First-principles data

Compound  Space group  System  Method  Remark  Result
Al4 Ge3 O12  C2/c, no. 15  -  DFT-r2SCAN  -  theoretical density 4.55 g/cm3; energy above the convex hull of competing phases 40 meV/atom; cohesive energy 5.74 eV per atom
Ag1 O6 Sb1 Te1(0001) surface  P-31c, no. 163  -  DFT-r2SCAN  -  surface energy γ 0.3 J/m2
Ce1 Ni3(10-13) surface  P6₃/mmc, no. 194  non-spin-polarized  r2SCAN+rVV10  -  surface energy γ 1.9 J/m2
Bi1 K4 O16 Sr4 V3  P1, no. 1  -  r2SCAN+U  -  heat of formation -2.6 eV per atom
As12 Ba4 Ga6 Te1  I-43m, no. 217  -  DFT-HSE06  -  computed band gap 0.6 eV
F6 Li1 Na1 Rb1 Tl1  P2₁, no. 4  -  DFT-r2SCAN  -  shear modulus of elasticity 14 GPa; E-modulus 37 GPa
kagome CoSn  -  -  DFT-r2SCAN  another defect is cheaper  minimum swap energy ΔE_swap over pairs of unlike atoms 3.48 eV
Li17 Mg18 Ni4  I4/mmm, no. 139  -  DFT-PBEsol  -  V/N 18 A^3/atom
Cu2SO4  Fddd  -  DFT-r2SCAN  -  shear modulus of elasticity 23 GPa; E-modulus 60 GPa
Nb1 P2  C2/m, no. 12  -  DFT-r2SCAN  -  heat of formation -0.8 eV per atom
Ba10 Ni5 O30 Ta4  R-3m, no. 166  -  r2SCAN+U  -  V/N 14 A^3/atom
Cd2 O4 Pd1  P4₁22, no. 91  -  DFT-r2SCAN  -  magnetic moment per atom 0.0 Bohr magnetons per atom
B1 Co1 Fe2  Pnma, no. 62  -  DFT-r2SCAN  -  heat of formation -0.1 eV per atom
Hg2 In3 S12 Sc1 Sn2  C2/m, no. 12  -  r2SCAN+rVV10  -  bulk modulus B0 57 GPa
ε-NiIn(0001) surface  -  slab: large  RPBE  -  E_ads(H) from RPBE -0.69 eV; E_ads(Cl) from RPBE -0.97 eV; difference in energy of adsorption (H minus Cl) at the GGA-RPBE level 0.28 eV
Al1 Fe1 Ge2 O7  P-1, no. 2  -  r2SCAN+U  -  shear modulus of elasticity 117 GPa; E-modulus 299 GPa